First-principles data

[GGA-PBEsol] C at the (11-21)[1-100] symmetric tilt grain boundary in hcp Ru, one solute atom per 0.84 nm² (remark: only its sign in r2SCAN was checked against measurements): Rice-Wang strengthening energy per solute atom (positive = strengthening, negative = embrittling), solute left at its as-cleaved site = -1.30 eV